1. Ti [P63/mmc, #194], Rh substituting for Ti at the unstable stacking fault for 1/3[-12-10] slip on (10-10): RPBE on r2SCAN geometries (remark: not checked against measurements) segregation energy at the site closest to the fault plane (negative = bound) -0.238 eV, segregation energy at the lowest-energy site near the fault (negative = bound) -0.445 eV
2. balanced reaction MoBr4(g) + 2 HCHO(g) ⟶ Mo(s) + 4 HBr(g) + 2 CO(g): optB88-vdW//rev-vdW-DF2 (remark: this method missed its lab check, putting depositions too far uphill) ΔE_elec of reaction 1.90 eV, reaction free energy ΔG(T = 200 °C, pi = 1 bar for each gas) -0.28 eV, reaction free energy ΔG(T = 300 °C, pi = 1 bar for each gas) -0.65 eV, reaction free energy ΔG(T = 400 °C, pi = 1 bar for each gas) -1.03 eV
3. symmetric Σ5 [001] tilt grain boundary on the (310) plane of CsCl-type RuAl containing Mn in place of Ru, with 3.55 solute atoms per square nanometre: PBEsol + Landauer transport (remark: the same calculation in r2SCAN missed its lab check on pure metals' clean boundaries; what a magnetic solute adds depends strongly on the functional; may not be converged) solute contribution to the specific grain boundary resistance -0.040 fΩ m², resistance-area product 2.20 fΩ m², mean electron reflection probability 74.3 %, conductance per area from the Landauer formula 0.3375 ×10¹⁵ S/m²
4. bilayer of GaSe-type In2SSe (Se-In-In-S from the bottom) on InSe midway between AbbA BaaB and AbbA CbbC stacking, stacking sequence read from the bottom up, capital letters denote anions, lattice-matched by strain: rev-vdW-DF2 (remark: not checked against measurements) potential step (top vacuum minus bottom vacuum) -231.7 mV
5. SrRuO3/t-BaTiO3 (P4mm)/SrRuO3 (001) junction with RuO2-terminated electrodes at zero bias (short circuit), ferroelectric thickness 17 cation layers, BaO terminal planes, cubic perovskite SrRuO3 contacts strained to match the film, ideally abrupt interfaces, one domain: PBEsol on r2SCAN+rVV10 geometries (remark: the same calculation in HSE06 missed its lab check; sensitive to spin; a band edge may be pinned at the Fermi level) EC − EF at the interface that the polarisation points away from 0.78 eV, EC − EF at the interface that the polarisation points towards 0.10 eV, hole Schottky barrier height with polarization pointing away from the interface 1.02 eV, Schottky barrier for holes ΦBp (P toward the contact) 1.71 eV
6. amorphous In-Ga-Zn oxide (In:Ga:Zn = 1:2:1), In atom (with a share of the trapped electrons; neighbours O at 2.09, 2.15, 2.32 and 2.36 Å; nearest metal Ga at 2.67 Å; 1.62 Å from the defect) at an O vacancy (charge 0; the missing O was bonded to 1 In, 2 Ga and 1 Zn; nearest metals Ga at 1.6 Å, In at 1.6 Å, Zn at 1.9 Å, Ga at 3.2 Å and Ga at 3.2 Å): r2SCAN (remark: not checked against measurements; a learned potential made the glass; includes a lasting rearrangement of the glass; with the core hole its sign may differ) In 1s binding energy shift in the initial-state approximation, relative to the In mean in the pristine film 0.20 eV, initial-state In 1s core-level binding energy shift relative to the same atom in the defect-free structure -0.09 eV
7. Ru(0001) with one fcc-bound H atom per top-layer Ru atom, C atom (in C4HF6; bonded to F and 2 C) of reacted hexafluorobutadiene (turned into C4HF6 (with H from the slab, on Ru)), surface coverage 0.99 nm⁻²: r2SCAN ΔSCF on r2SCAN+rVV10 geometries (remark: not checked against measurements; other products may be lower) core-level C 1s binding-energy shift (relative to C bonded to 2 C and F in gaseous C4F6, after adding the adsorbate-free surface's work function) -2.49 eV, initial-state part of the C 1s shift (relative to C bonded to 2 C and F in gaseous C4F6, after adding the adsorbate-free surface's work function) 0.14 eV, final-state (screening) part of the C 1s shift (relative to C bonded to 2 C and F in gaseous C4F6, after adding the adsorbate-free surface's work function) -2.63 eV
8. gas-phase ion-pair formation e⁻ + Mo(NtBu)2(NH2)2 → Mo(NtBu)2(NH2)⁺ + NH2⁻ + e⁻: PBE0-D3(BJ)//ωB97X-D3(BJ) (remark: not checked against measurements) thermochemical threshold Eth(0 K) 9.56 eV
9. an adlayer of cod on Ir(111), 1.61 nm² cell, cod: 1,5-cyclooctadiene: rev-vdW-DF2 work function Φ at 2.5 nm⁻² 4.44 eV, mean Bader charge per adsorbate at 2.5 per nm² -0.19 e, work function Φ at 3.1 nm⁻² 4.62 eV, mean Bader charge per adsorbate at 3.1 per nm² -0.15 e
10. wurtzite-type Al0.75Sc0.25N with gallium substituted on 50% of the cation sites, stress-free, one Ga24Sc12Al12N48 SQS, most favourable unconstrained ferroelectric reversal path identified in a cell of 48 f.u.: LDA (remark: not checked against measurements) barrier height for polarization switching 89.2 meV per formula unit
11. monoclinic HfO2 [P21/c, #14], C in an interstitial position, charge +4, C1 symmetry, local vibrational mode: the highest of 4: RPBE at r2SCAN's lattice (remark: its lab check passed, but had no case like this; the structure may be metastable in r2SCAN) ν_harm 1064 cm⁻¹
12. surface-bound Si2Cl6 on silicon-terminated TaSi2(10-12): rev-vdW-DF2 (remark: this method missed its lab check on binding energies) G_ads (harmonic), 10 Pa, 200 °C 0.79 eV, G_ads (harmonic), 10 Pa, 300 °C 1.05 eV, G_ads (harmonic), 10 Pa, 400 °C 1.31 eV
13. Si-I, S–vacancy pair, charge -1, spin 1/2, about Cs symmetry, nucleus: Si with 4 Si at 2.37 to 2.43 Å, 2.43 Å from the atom with the most spin, mean of 2 alike: PBEsol on HSE06 geometries (remark: not a gapped ground state in this method; sensitive to the k-mesh; rough, as it's sensitive to the k-mesh; the isotropic part lacks core polarization) ²⁹Si isotropic hf coupling (Axx + Ayy + Azz)/3 -18.0 MHz, ²⁹Si dipolar hyperfine coupling T (A∥ = a_iso + 2T) -2.56 MHz
14. gas-phase reaction HiPr-amd → CH3CH(CH3)NHC(CH3)NCHCH3 + CH3, HiPr-amd: N,N'-diisopropylacetamidine: a collision-limit estimate on CCSD(T)//PBE0-D3(BJ) with Lindemann falloff (remark: not checked against measurements) log10 of the upper limit to the rate constant in s⁻¹ at 300 °C in 100 Pa of N2 -9.7
15. interstitial F in amorphous In-Ga oxide (In:Ga = 1:2), charge -1, as a fluoride ion, with F bonded to Ga at 1.99 Å, In at 2.17 Å, In at 2.26 Å: r2SCAN (remark: a learned potential made the glass) wavenumber of the highest harmonic normal mode of the defect in a frozen host 449 cm⁻¹, q_Bader of that F -0.80 e
16. low-cristobalite SiO2 (101) facet terminated by single silanols at 4.9/nm², C atom (in C12H34N4Zr; bonded to 3 H and C; C-C 1.52 Å) of reacted Zr(NEtMe)4 (turned into C12H34N4Zr (with H2 from the slab, on O)), surface coverage 0.61 nm⁻²: r2SCAN ΔSCF on r2SCAN+rVV10 geometries (remark: not checked against measurements; other products may be lower) core-level C 1s binding-energy shift (relative to C bonded to 3 H and C in gaseous Zr(NEtMe)4) 0.53 eV, initial-state part of the C 1s shift (relative to C bonded to 3 H and C in gaseous Zr(NEtMe)4) 1.02 eV, final-state (screening) part of the C 1s shift (relative to C bonded to 3 H and C in gaseous Zr(NEtMe)4) -0.49 eV
17. HCl adsorbed on bare α-Al2O3(1-102), coverage 0.82 per nm², reacted: split into Cl (on Al) and H (on O), 1 Cl-H bond opened: HSE06-D3//r2SCAN+rVV10 (remark: not checked against measurements; other products may be lower) reaction energy for chemisorption from the gas, with reaction at the surface (negative = exothermic) -2.05 eV
18. amorphous phase of InGaZnO4 (270 K/ps quench), O atom (bonded to 1 In, 1 Ga and 1 Zn; to 1 In, 1 Ga and 2 Zn without the defect; 3.78 Å from the defect) at interstitial H (charge -1; as a hydroxyl; nearest metals Ga at 2.5 Å, Ga at 2.6 Å, Zn at 2.6 Å, Ga at 2.8 Å and Zn at 2.9 Å): r2SCAN (remark: such values missed their lab check; a learned potential made the glass; it may ionize in a larger cell; metals trap two of the electrons, and in HSE06 such forms are almost never as stable as charge +1) electric quadrupole coupling constant C_Q of the O-17 nucleus 3.54 MHz, electric field gradient asymmetry parameter 0.51
19. gaseous PtO2, name: platinum dioxide: r2SCAN-D4//ωB97X-D3(BJ) (remark: not checked against measurements; the double hybrid and the other functionals disagree) VIE 11.40 eV, anion vertical detachment energy 2.93 eV
20. Si substituting for Mo at the coincidence interface of tetragonal MoSi2(110) with Si-terminated 3C-SiC(111), antisite replacing Mo, d = 1.3 Å from the interface plane, antisite density 1/0.71 nm⁻², coincidence cell 4:9, twist 0.1°, ε(SiC) = -2%, -2.3%: r2SCAN (remark: not checked against measurements; an idealized interface, with no sites tried inside the SiC) ΔE_seg from a substitutional site in bulk MoSi2 (negative = attractive) -3.11 eV
21. 3C-SiC [F-43m], Nb on C's site, charge +3, Nb relaxed off the site, like an interstitial beside a vacancy, no free-carrier scattering, 1e20 defects/cm³: PBEsol (partly with r2SCAN force constants) + T-matrix and Boltzmann transport (remark: the same calculation in r2SCAN missed its lab check on dopants that give free carriers; the defect's scattering is probably a little low; may not be converged in the phonon mesh) lattice thermal conductivity suppression (1 − κL/κL,0) at 300 K 71 %, increase in thermal resistivity at 300 K 5.1 m K/kW
22. cubic diamond (C), substitutional Na atom, charge q = 0, 2S = 3, n_def = 1×10²⁰ cm⁻³: PBEsol (partly with r2SCAN force constants) + T-matrix and Boltzmann transport (remark: the same calculation in r2SCAN missed its lab check; leaves out scattering by the defect's spin or reorientation; from a small supercell, whose images affect the defect strongly; rough, as a distortion around the defect is nearly unstable) mean phonon-defect scattering rate τ⁻¹ at 4 THz from the mass perturbation VM alone 0.040 ns⁻¹, mean phonon-defect scattering rate τ⁻¹ at 6 THz from the mass perturbation VM alone 0.23 ns⁻¹, mean phonon-defect scattering rate τ⁻¹ at 8 THz from the mass perturbation VM alone 0.86 ns⁻¹, mean phonon-defect scattering rate τ⁻¹ at 12 THz from the mass perturbation VM alone 8.3 ns⁻¹, mean phonon-defect scattering rate τ⁻¹ at 16 THz from the mass perturbation VM alone 51 ns⁻¹, mean phonon-defect scattering rate τ⁻¹ at 24 THz from the mass perturbation VM alone 41 ns⁻¹
23. gaseous OsCp⁻, triplet, anion of: (cyclopentadienyl)osmium: ωB97X-D3(BJ) (remark: a ground state's spin is unsure) shortest centre–ligand Os–C bond distance 2.112 Å, longest Os–C distance from the central atom to a ligand 2.183 Å
24. reaction 3/2 TiSi(s) + SiH3Cl(g) → 5/4 TiSi2(s) + 1/4 TiCl4(g) + 3/2 H2(g): rev-vdW-DF2 (remark: this method missed its lab check, putting depositions too far uphill) ΔE_elec of reaction -0.41 eV, reaction free energy ΔG(T = 200 °C, pi = 1 bar for each gas) -0.79 eV, reaction free energy ΔG(T = 300 °C, pi = 1 bar for each gas) -0.86 eV, reaction free energy ΔG(T = 400 °C, pi = 1 bar for each gas) -0.93 eV
25. gas-phase dissociative ionization e⁻ + Hf(NMe2)2(OH) → Hf(NMe2)(OH) + NMe2⁺ + 2 e⁻: ωB97M-V//ωB97X-D3(BJ) (remark: not checked against measurements; a ground state's spin is unsure; the ion is taken intact, though it has a lower isomer) thermochemical threshold Eth(0 K) 12.45 eV
26. Ti-substituted Pca2₁ ZrO2, 6.25% of cation sites, (001)-oriented film at +1% biaxial strain, single Zr30Ti2O64 special quasirandom structure: r2SCAN+rVV10 density 5.863 g/cm3, effective frequency of the polar phonons 287 cm⁻¹
27. NiSi [Pnma, #62], free-standing [010] NW (diameter 1.28 nm), wire stoichiometry Ni18Si18, 36 atoms in the 1D unit cell: PBEsol on rescaled r2SCAN geometries (remark: not checked against measurements) energy per atom relative to the bulk crystal at 0 K 0.533 eV per atom, (E − E_bulk)/A at 0 K (A the nominal surface area) 2.30 J m⁻²
28. gaseous Al(NMe2)3: HSE06-D3(BJ)//r2SCAN+rVV10 (remark: only r2SCAN+rVV10 has a lab check's verdict) ΔE for 2 monomers → dimer, per dimer -2.09 eV
29. wurtzite AlN with La on 8.33% of the cation sites, with the dopants confined to every second basal plane, stress-free, Al44La4N48 cell: r2SCAN+rVV10 (remark: this method missed its lab check) kt² 4.5 %
30. gas-phase dissociative ionization e⁻ + RhMe(CO)4 → RhMe(CO)3⁺ + CO + 2 e⁻: B2GP-PLYP-D3(BJ)//ωB97X-D3(BJ) (remark: not checked against measurements) thermochemical threshold Eth(0 K) 9.23 eV
31. AlN(10-10) with NH2 and H coadsorbed one per site on all first-layer Al and N atoms respectively, band of the umbrella of CH3 bonded to C (mixed with the wag of CH2 bonded to C and N; 4 modes per cell) at the reacting site after the step N-H* + Hf(NEtMe)4 → N-Hf(NEtMe)3* + HNEtMe, simulation cell of 0.9 nm²: r2SCAN+rVV10 (remark: noisy force constants; the product may have lower forms) harmonic freq. (intensity-weighted avg.) 1381 cm⁻¹
32. zinc blende Al0.67Sc0.33N doped with 2.08% In on the cation sites, unstressed, disorder represented by a single Al31Sc16InN48 quasirandom cell: LDA (remark: not checked against measurements) E − Ewz 99.2 meV per formula unit